Simulation summary

Na6I5Cl in C2/m | PBEsol | mean distance from Cl to its 6 nearest neighbours: 2.941 Å | mean distance from I to its 6 nearest neighbours: 3.181 Å